Computed values

| crystal | theory | remark | result | experiment |
|---|---|---|---|---|
| Pd on β-Ga2O3(001) | r2SCAN with HSE06 band edges | this method failed its lab check | φ_Bn 1.42 eV; φ_Bp 2.77 eV | Pd on Ga2O3 (β): Schottky barrier for electrons 1.27 eV (single crystal, (010) face, 300 K, internal photoemission) |
| InSb(110)/RbTbSe2(10-14) heterointerface | r2SCAN+rVV10 with HSE06 band edges | 4f levels left out | valence band offset (InSb relative to RbTbSe2) 1.25 eV; conduction band offset (InSb relative to RbTbSe2) -1.20 eV | - |
| GaN/a-Ga0.5Hf0.5O1.5N0.17 interface | r2SCAN with hybrid band edges | a learned potential made the glass; this method failed a lab check: barrier for electrons | conduction band offset (Ga0.5Hf0.5O1.5N0.17 relative to GaN) 1.286 eV | - |
| Pt(100) on hexagonal GaN(10-10) | r2SCAN+rVV10 with HSE06 band edges | this method failed a lab check: a barrier's change between two metals on one substrate | φ_Bn 1.82 eV; φ_Bp 1.38 eV | Pt on GaN: Schottky barrier for holes 0.49 eV (p-GaN, conventionally cleaned, Au-capped Pt, effective barrier, ideality factor about 2, forward I-V); Pt on GaN (wurtzite): Schottky barrier for electrons 1.1 eV ((0001) face, n-type, Ga-polar, effective barrier, I-V) |
| YZn(100)/Fe2B(001) | r2SCAN+rVV10 | - | W_sep 4.17 J/m^2; shortest interatomic distance across the interface 2.75 Å; ΔΦ (YZn relative to Fe2B) -2.32 eV | - |
| TaN(10-10) [P-6m2]/Bi4Si3O12(110) | r2SCAN+rVV10 | - | shortest interatomic distance across the interface 1.88 Å; potential step due to the interface dipole 1.36 eV | - |
| interface between Ti2Pd and O-terminated diamond(110) | r2SCAN meta-GGA | - | energy per unit interface area -4.81 J/m^2 | - |
| Ta2GaC(0001)/4H SiC(0001)A | r2SCAN+rVV10 | - | shortest interatomic distance across the interface 2.31 Å; potential step due to the interface dipole 1.39 eV | - |